Simulation summary

- IrCo2Al in Immm, (010) surface, 6.1 Å film: GGA-PBEsol average DOS within approximately ±0.2 eV of the Fermi level 1.042 states/eV per atom, spin polarization near the Fermi level -49.98 %, maximum local spin moment 1.801 μ_B
- CuAu-type BiNa, (110) surface, t_film = 9.6 Å: GGA-PBEsol specific surface energy 0.3 J m-2
- rock-salt PbS in Fm-3m, (001) surface, t_film = 11.7 Å: GGA-PBE (remark: doubtful: it includes the strain energy of another functional's geometry) specific surface energy 0.1 J m-2
- chalcopyrite GaCuSe2, (110) surface, t_film = 4.0 Å: GGA-PBEsol average nearest-neighbor distance 2.349 angstrom, slab thickness between the outermost nuclei 2.812 angstrom, minimum atomic pair distance r_min 2.321 angstrom